Calculated properties

MACE-MPA-0 (machine-learned potential) predicts that YLaSb2Te2 (P4mm) has a formation energy of -1.20 eV/atom.